Computed values

trigonal Pd₂ScTe₄ (space group P3̄m1, trigonal) | r²SCAN+rVV10 | volume per atom: 23.7 Å3/atom
monoclinic LaTiF₇ (space group P2₁, monoclinic) | r2SCAN | G: 23 GPa | Young's modulus E: 59 GPa
triclinic Ti₃₅VBeGe₃₅ (space group P1, triclinic) | r2SCAN | bulk elastic modulus: 135 GPa
trigonal MnCo₂ (space group P3̄m1, trigonal) | r2SCAN | largest local moment: 3.40 μB | μ_0M_s: 2.37 T | magnitude of the spin polarization at the Fermi level: 50 % | energy of the lowest non-ferromagnetic order relative to the ferromagnetic state: 190 meV per magnetic atom
rhombohedral Y₆IrO₁₂ (space group R3̄, rhombohedral) | r2SCAN | bulk elastic modulus: 155 GPa
LaNi2Si2 (space group I4/mmm) | r2SCAN | bulk elastic modulus: 124 GPa
tetragonal BaLaTi₂N₄ (space group P4mm, tetragonal) | r2SCAN | volume per atom: 15.0 Å3/atom
tetragonal BaSrZrO₄ (space group P4̄2₁m, tetragonal), La substitutional on Sr | derived from HSE06, and from a hydrogen-like model (on r²SCAN's band mass), and from the study of a defect (r²SCAN, against HSE06's band edges) | E_f(ionized donor, E_F = E_CBM): 0.51 eV
cubic La₄Si₃ (space group I4̄3d, cubic) | r²SCAN+rVV10 | net magnetic moment μ: 0.00 μB per atom
hexagonal LiZnSi (space group P6̄m2, hexagonal) | r2SCAN | volume per atom: 15.2 Å3/atom
triclinic Au₄InSb₄P₈F₄₇ (space group P1, triclinic) | HSE06+D3 | net magnetic moment μ: 0.00 μB per atom
W5Si3 (space group I4/mcm) | r2SCAN | G: 136 GPa | Young's modulus E: 353 GPa
monoclinic NiPt₁₇S₃₆ (space group P2/m, monoclinic) | r²SCAN+rVV10 | bulk elastic modulus: 50 GPa
rhombohedral K₂Pd₃HfSe₆ (space group R3̄m, rhombohedral) | HSE06 | theoretical minimum direct band gap: 1.20 eV | bandgap calculated with spin–orbit coupling (SOC): 1.14 eV
CrRh2Ir4 (space group C2/m) | r2SCAN | E_f: -0.10 eV atom⁻¹
monoclinic W₅Re₂C₇ (space group C2, monoclinic) | r2SCAN | volume per atom: 10.3 Å3/atom